Computed values

compound	space group	functional	magnetic moment per atom [μ_B/atom]
monoclinic Fe4NiIr5	No. 12	r2SCAN	0.0